DFT results

## C14 Laves phase KAg2, relaxed using the r2SCAN functional
r2SCAN with spin–orbit coupling results
resistivity–mean free path product for transport along a, constant-λ approximation: 19.5 ×10⁻¹⁶ Ω m²
(ρ₀λ)_c, constant mean free path: 22.2 ×10⁻¹⁶ Ω m²
ρ×λ figure of merit (constant mean free path, from the isotropic average of the conductivity tensor): 20.3 ×10⁻¹⁶ Ω m²

## YRu2P2 (I4/mmm), r2SCAN structure
DFT-PBEsol results
resistivity–mean free path product for transport along a, constant-λ approximation: 19.5 ×10⁻¹⁶ Ω m²
(ρ₀λ)_c, constant mean free path: 11.4 ×10⁻¹⁶ Ω m²
ρ×λ figure of merit (constant mean free path, from the isotropic average of the conductivity tensor): 15.8 ×10⁻¹⁶ Ω m²

## Zr6CuBi2 (P-62m, No. 189), relaxed using the r2SCAN functional
r2SCAN with spin–orbit coupling results
resistivity–mean free path product for transport along a, constant-λ approximation: 49.1 ×10⁻¹⁶ Ω m²
(ρ₀λ)_c, constant mean free path: 8.86 ×10⁻¹⁶ Ω m²
ρ×λ figure of merit (constant mean free path, from the isotropic average of the conductivity tensor): 19.5 ×10⁻¹⁶ Ω m²

## RhZn (Pm-3m, No. 221), relaxed using the r2SCAN functional
DFT-r2SCAN results
resistivity–mean free path product, constant-λ approximation: 7.35 ×10⁻¹⁶ Ω m²

## shandite-type Pd3Tl2S2, relaxed using the r2SCAN functional
DFT-r2SCAN results
resistivity–mean free path product for transport along a, constant-λ approximation: 24.8 ×10⁻¹⁶ Ω m²
(ρ₀λ)_c, constant mean free path: 24.0 ×10⁻¹⁶ Ω m²
ρ×λ figure of merit (constant mean free path, from the isotropic average of the conductivity tensor): 24.5 ×10⁻¹⁶ Ω m²

## Zr2Cd (I4/mmm, No. 139), relaxed using the r2SCAN functional
DFT-HSE06 results
resistivity–mean free path product for transport along a, constant-λ approximation: 13.1 ×10⁻¹⁶ Ω m²
(ρ₀λ)_c, constant mean free path: 20.1 ×10⁻¹⁶ Ω m²
ρ×λ figure of merit (constant mean free path, from the isotropic average of the conductivity tensor): 14.8 ×10⁻¹⁶ Ω m²

## NiHg4 (Im-3m, No. 229), relaxed using the r2SCAN functional
DFT-r2SCAN results
resistivity–mean free path product, constant-λ approximation: 24.8 ×10⁻¹⁶ Ω m²

## Bi5Cu4S10 (C2/m, No. 12), structure optimized with r2SCAN, axes chosen so that a > c > b
DFT-r2SCAN results
ρ×λ figure of merit (constant mean free path, from the isotropic average of the conductivity tensor): 64.0 ×10⁻¹⁶ Ω m²

## Y3AlC3 (Pmma), r2SCAN structure, axes b < a < c
DFT-r2SCAN results
remark: without dispersion, so weakly bound layers or chains may lie too far apart
resistivity–mean free path product for transport along a, constant-λ approximation: 20.3 ×10⁻¹⁶ Ω m²
resistivity–mean free path product for transport along b, constant-λ approximation: 19.5 ×10⁻¹⁶ Ω m²
(ρ₀λ)_c, constant mean free path: 45.8 ×10⁻¹⁶ Ω m²
ρ×λ figure of merit (constant mean free path, from the isotropic average of the conductivity tensor): 24.5 ×10⁻¹⁶ Ω m²

## Ca2Ag7 (Cmcm, No. 63), geometry optimized at the r²SCAN level, axis convention b < a < c
DFT-PBEsol results
resistivity–mean free path product for transport along a, constant-λ approximation: 18.2 ×10⁻¹⁶ Ω m²
resistivity–mean free path product for transport along b, constant-λ approximation: 18.5 ×10⁻¹⁶ Ω m²
(ρ₀λ)_c, constant mean free path: 14.4 ×10⁻¹⁶ Ω m²
ρ×λ figure of merit (constant mean free path, from the isotropic average of the conductivity tensor): 16.8 ×10⁻¹⁶ Ω m²

## TlCu2Se2 (I4/mmm, No. 139), relaxed using the r2SCAN functional
DFT-PBEsol results
resistivity–mean free path product for transport along a, constant-λ approximation: 17.0 ×10⁻¹⁶ Ω m²
(ρ₀λ)_c, constant mean free path: 55.0 ×10⁻¹⁶ Ω m²
ρ×λ figure of merit (constant mean free path, from the isotropic average of the conductivity tensor): 22.1 ×10⁻¹⁶ Ω m²

## Ni3Ti-type HfPt3, relaxed using the r2SCAN functional
DFT-PBEsol results
resistivity–mean free path product for transport along a, constant-λ approximation: 104 ×10⁻¹⁶ Ω m²
(ρ₀λ)_c, constant mean free path: 49.5 ×10⁻¹⁶ Ω m²
ρ×λ figure of merit (constant mean free path, from the isotropic average of the conductivity tensor): 76.2 ×10⁻¹⁶ Ω m²

## ZrNiH (Cmcm, No. 63), crystal structure from r2SCAN, cell edges a, c, b in order of increasing length
DFT-HSE06 results
resistivity–mean free path product for transport along a, constant-λ approximation: 7.30 ×10⁻¹⁶ Ω m²
resistivity–mean free path product for transport along b, constant-λ approximation: 31.9 ×10⁻¹⁶ Ω m²
(ρ₀λ)_c, constant mean free path: 9.01 ×10⁻¹⁶ Ω m²
ρ×λ figure of merit (constant mean free path, from the isotropic average of the conductivity tensor): 10.7 ×10⁻¹⁶ Ω m²

## Sc5Rh2In4 (Pbam, No. 55), r²SCAN geometry, c < a < b setting
DFT-r2SCAN results
resistivity–mean free path product for transport along a, constant-λ approximation: 30.9 ×10⁻¹⁶ Ω m²
resistivity–mean free path product for transport along b, constant-λ approximation: 33.4 ×10⁻¹⁶ Ω m²
(ρ₀λ)_c, constant mean free path: 14.3 ×10⁻¹⁶ Ω m²
ρ×λ figure of merit (constant mean free path, from the isotropic average of the conductivity tensor): 22.7 ×10⁻¹⁶ Ω m²

## B20 cobalt monosilicide, relaxed using the r2SCAN functional
LAK results
resistivity–mean free path product, constant-λ approximation: 130 ×10⁻¹⁶ Ω m²

## Hf3Cu4Si2 (P-62m, No. 189), relaxed using the r2SCAN functional
r2SCAN with spin–orbit coupling results
resistivity–mean free path product for transport along a, constant-λ approximation: 28.2 ×10⁻¹⁶ Ω m²
(ρ₀λ)_c, constant mean free path: 27.9 ×10⁻¹⁶ Ω m²
ρ×λ figure of merit (constant mean free path, from the isotropic average of the conductivity tensor): 28.1 ×10⁻¹⁶ Ω m²